When Mg5SeTe4 (I-4, No. 82) is calculated with DFT-PBEsol, the theoretical density is 3.712 g/cm³, the ⟨d_NN⟩ is 2.685 angstrom, the lattice constant a is 10.02 angstrom, the cell length c is 6.337 angstrom and the avg. NN distance at the Mg site (4 neighbors) is 2.746 angstrom.
When Nb2Al3Co3 (P-4m2) is calculated with DFT-PBEsol, the theoretical density is 6.833 g/cm³, the ⟨d_NN⟩ is 2.636 angstrom, the lattice constant a is 3.728 angstrom, the cell length c is 7.757 angstrom and the avg. NN distance at the Al site (12 neighbors) is 2.678 angstrom.
We ran DFT-PBE on Cd3NSb (Pmmm, No. 47) and found that its theoretical density is 7.058 g/cm³, its ⟨d_NN⟩ is 2.474 angstrom, its lattice constant a is 3.408 angstrom, its cell length b is 4.637 angstrom, its cell length c is 7.042 angstrom and its avg. NN distance at the N site (6 neighbors) is 2.360 angstrom.
We ran DFT-PBEsol on TaRu2 (Fd-3m) and found that its theoretical density is 14.04 g/cm³, its ⟨d_NN⟩ is 2.666 angstrom, its lattice constant a is 7.129 angstrom and its avg. NN distance at the Ru site (6 neighbors) is 2.521 angstrom.
When AlB3As4 (C2/m, No. 12) is calculated with PBE+D3(BJ), the theoretical density is 4.859 g/cm³, the ⟨d_NN⟩ is 1.972 angstrom, the lattice constant a is 24.62 angstrom, the cell length b is 3.305 angstrom, the cell length c is 6.114 angstrom and the conventional-cell β is 99.44 deg.
We ran DFT-PBEsol on HfZr3C4 (Pm-3m) (+1.2% biaxial strain in the (110) plane) and found that its theoretical density is 8.099 g/cm³, its ⟨d_NN⟩ is 2.333 angstrom, its min. C–1NN distance is 2.333 angstrom, its first-shell C bond distance (max.) is 2.355 angstrom and its lattice strain Δd/d_0 of the (110) planes is -0.629 %.
We ran DFT-r2SCAN on TiPtNi2Si4 (Pm, No. 6) and found that its theoretical density is 6.985 g/cm³, its ⟨d_NN⟩ is 2.334 angstrom, its lattice constant a is 5.094 angstrom, its cell length b is 3.545 angstrom, its cell length c is 6.386 angstrom and its conventional-cell β is 103.0 deg.
We ran DFT-PBEsol on NiCoS2 (P-3m1, No. 164) and found that its theoretical density is 6.105 g/cm³, its ⟨d_NN⟩ is 2.296 angstrom, its lattice constant a is 3.360 angstrom, its cell length c is 5.057 angstrom and its avg. NN distance at the Co site (8 neighbors) is 2.339 angstrom.